triclinic RbAgCrO4 in P1, triclinic was studied in r²SCAN, where its magnetic moment per atom equals 0.00 μ_B/atom.
tetragonal CeFe4Al8 in I4/mmm, tetragonal was studied in GGA-PBE, where its magnetic moment per atom equals 0.00 μ_B/atom.
TbNi2Al5 in Immm was studied in r²SCAN (remark: 4f moments left out), where its magnetic moment per atom equals 0.00 μ_B/atom.
Within r²SCAN, ScCu4Sn in F-43m is found to have a magnetic moment per atom of 0.00 μ_B/atom.
monoclinic Rb3Mn2Pd2F12 in Cm, monoclinic was studied in r²SCAN+U, where its magnetic moment per atom equals 0.47 μ_B/atom.
orthorhombic YNi5GeSi2 in Cmcm, orthorhombic was studied in r²SCAN, where its magnetic moment per atom equals 0.00 μ_B/atom.
lonsdaleite-type Sn was studied in r²SCAN, where its magnetic moment per atom equals 0.00 μ_B/atom.
Within r²SCAN, rhombohedral Ag3SCl in R3, rhombohedral is found to have a magnetic moment per atom of 0.00 μ_B/atom.